Computed values

## wurtzite aluminium nitride in P63mc, no. 186, Os-on-Al substitution (Os(Al)), charge -1, spin 1, about C3v symmetry, nucleus: Os with 4 N at 2.11 to 2.17 Å, part of the defect and with the most spin
HSE results
remark: transition-metal guests' couplings missed their lab check; the orbital term is left out, and may be large; the isotropic part lacks core polarization; in a test radical the isotropic part was over 25% off the all-electron value
axial part b of the ¹⁸⁹Os hyperfine interaction (A∥ = a_iso + 2b): -79.5 MHz

## InGaZnO4, recoiling O atom, layered, Ga/Zn-ordered structure, axes b < a < c, bonded to 3 In and 1 Zn, 182-atom cell at 0 K, kicked along [-0.12 -1 0.98], 48° from pointing at a bonded neighbour, on a line that passes 0.6 Å from the Ga atom 4.5 Å ahead
r2SCAN molecular dynamics results
remark: this method missed its lab check in oxides; may be off, as a trajectory didn't conserve energy well
TDE for any surviving defect: 15.0 eV
displacement threshold T_d for generating any Frenkel pair: 15.0 eV

## free-standing (001) slab of polar orthorhombic (Pca21) ZrO2 with 6 cation layers, polar along c, 1×2 in-plane supercell, 2 ion pairs adsorbed (OH⁻ on the positive side, H⁺ on the negative side), 2 substitutional neodymium on zirconium sites and 1 oxygen vacancy per 53 Å² supercell, dopants in the cation plane nearest the positive polar surface
LDA on r2SCAN+rVV10 geometries results
remark: not checked against measurements; includes a lasting rearrangement of the host
Nd dopant solution energy vs. hexagonal Nd2O3 taken in and monoclinic ZrO2 expelled: -0.557 eV per Nd

## H transfer to the surface (SiHCl3* → SiCl3* + H*) on the Si-terminated Mo3Si(110) slab with a preadsorbed Br layer of 7.4 atoms nm⁻², supercell area of 1.35 nm²
harmonic transition-state theory on RPBE//rev-vdW-DF2 results
remark: the layer rearranges into a higher form than its reference, and a lower one may exist; DFT didn't follow the whole path; may be too fast, as any rise to the separated fragments isn't counted; the reactant is unbound in this method, so this means little
log10 k_f(200 °C) in s⁻¹: -14.5
log10 k_f(300 °C) in s⁻¹: -10.0
log10 k_f(400 °C) in s⁻¹: -6.8

## Si0.5Ge0.5(100)-p(2×2) (clean, asymmetric-dimer model), surface Ge atom (bonded to 2 Si and Ge, and to Ru of the adsorbate; 0.7 Å below the adsorbate-free surface's top heavy atom) beside intact adsorbed Ru(EtCp)2, adsorbate coverage of 0.82 per nm²
r2SCAN on r2SCAN+rVV10 geometries results
remark: one random arrangement of the alloy; partly dissociated, with a bond stretched by over 18%
ground-state partial charge on Ge from Bader analysis: -0.10 e
Bader charge of Ge with the core hole (hole charge included): -0.61 e

## clean (01-12)-oriented α-Fe2O3 slab, reaction Fe* + BCl3(g) → [1 B in Fe's place]* + FeCl3(g) at a top Fe atom (originally bonded to 5 O), 1.35 nm² supercell
RPBE//r2SCAN+rVV10 results
remark: not checked against measurements
reaction energy for the conversion step: -0.50 eV

## glassy La2O3, reaction La-O + NH3 → La-NH2 + H-O of one molecule with one La-O bond, one typical site: 2.34 Å bond, attacked La with 7 O neighbors, leaving O with 4 La neighbors, angles to the bond 96°, 102° and 102°
r2SCAN+rVV10 results
remark: a learned potential made the glass; the attacked bond doesn't fully break
calculated Γ–Γ gap of the periodic cell in the product configuration: 3.77 eV

## AlOF in the amorphous phase, ligand transfer F* + Zn(CH3)2 → CH3* + ZnF(CH3), which hands CH3 to a top Al atom (originally bonded to 4 F and 2 O), 1.39 nm² supercell
rev-vdW-DF2//r2SCAN+rVV10 results
remark: not checked against measurements; one site of one small amorphous model; the starting site has a lower form
energy of the most strongly bound state found relative to the separated reactants: -0.62 eV
reaction energy from the most strongly bound state found to the separated products: 1.78 eV